Calculated properties

C12H12ErNaO12 [C222_1, No. 20] by HSE06 hybrid DFT (remark: 4f levels left out) → calculated bandgap energy 3.76 eV
RuCo2Sc8 [C2/m, No. 12] by r2SCAN meta-GGA → spectral reflectance R(λ) at 450 nm 52 %, spectral reflectance R(λ) at 550 nm 51 %, spectral reflectance R(λ) at 633 nm 49 %, spectral reflectance R(λ) at 650 nm 49 %
NH3BH3 [Cmc21] by r²SCAN+rVV10 shifted to the HSE06 gap → n(0) 1.55, ε∞ 2.40, n(589 nm) 1.56, long-wavelength birefringence 0.020, Δn(589 nm) 0.022, νd 58
barium titanium oxide [C2/c, No. 15] by r²SCAN shifted to the HSE06 gap → n(0) 1.98, ε∞ 3.92, n(589 nm) 2.03, long-wavelength birefringence 0.088, Δn(589 nm) 0.097, νd 31; vs expt.: BaTiO3 (P4mm): electronic permittivity = 5.76 (approximate, square of visible refractive index 2.4); BaTiO3 (phase not stated): refractive index = 2.4 (single crystal, at 589 nm, described as isotropic); BaTiO3 (tetragonal, P4mm): size of the birefringence = 0.055 (single crystal, at 589 nm, 298 K, optically negative, nc < na)
TcRuLi4O6 [C2, No. 5] by r2SCAN meta-GGA → modulus of the technetium nuclear quadrupole coupling e²Qq/h 14.1 MHz, maximum technetium nuclear quadrupole resonance (NQR) frequency 2.20 MHz
GaYSr2S5 [Cmc2_1, No. 36] by r2SCAN meta-GGA → avg. Bader charge (Sr) 1.56 e, avg. Bader charge (Y) 2.02 e, avg. Bader charge (Ga) 1.27 e, avg. Bader charge (S) -1.28 e
Ga2InSe4 [P-42m, No. 111] by r²SCAN+rVV10 → nearest-neighbour bond length d(Ga–Se) 2.47 Å, nearest-neighbour bond length d(In–Se) 2.65 Å
PuU2K3S6 [C2/m, No. 12] by r²SCAN+rVV10 → nearest-neighbour bond length d(U–S) 2.81 Å, nearest-neighbour bond length d(Pu–S) 2.84 Å, nearest-neighbour bond length d(K–S) 3.18 Å
C14H18Cl4MoN2 [C2/m, No. 12] by r²SCAN+rVV10 → energy above the convex hull 139 meV atom⁻¹, crystal binding energy relative to isolated atoms 4.63 eV per atom, ρ 1.84 g/cc
BaB5O7F3 [Cmc2_1, No. 36] by r2SCAN meta-GGA → shear modulus μ 25.5 GPa, Young's modulus E 60.4 GPa, Poisson ratio 0.18, ρ 3.15 g/cc, bulk modulus 26.7 GPa, AU 10
Ni9VZr2 [P4/mmm, No. 123] by r2SCAN meta-GGA → average interband contribution to Im(ε) in the 800–2500 nm range 31
SnMnK2F6 [R-3, No. 148] by r²SCAN+U → mh (∥ ab) 2.6 mₑ, effective mass of holes in the c direction 2.3 mₑ
Al2Sr3N4 [Pnna, No. 52] by r2SCAN meta-GGA → average QTAIM atomic volume of Sr 17.8 Å^3, average QTAIM atomic volume of Al 4.0 Å^3, average QTAIM atomic volume of N 19.9 Å^3
Cu2PtIr [R-3m, No. 166] by r2SCAN meta-GGA → N_5d(EF) of Ir in states/(eV·Ir atom) 1.69, N_5d(EF) of Pt in states/(eV·Pt atom) 0.75, N_3d(EF) of Cu in states/(eV·Cu atom) 0.36
Ag4F3 [Amm2] by r2SCAN meta-GGA → worst-axis ρ0λ 738 ×10⁻¹⁶ Ω m²
C15H11N5O [P-1] by r²SCAN+rVV10 shifted to the HSE06 gap → principal index of refraction at λ = 589 nm with vibration direction 52° from c 1.67, refractive index n at 32° from [100] (λ = 589 nm) 2.03, refractive index for 589 nm light polarised at an angle of 40° to the b-axis 2.22